Formula; Symmetry; Theory; Electron DP constant [eV]
kyawthuite (BiSbO4); C2/c; strained cells' levels (r2SCAN, without spin-orbit coupling); 7.0
CdSiAsP; I2_12_12_1, orthorhombic; strained cells' levels (r2SCAN, without spin-orbit coupling); 1.7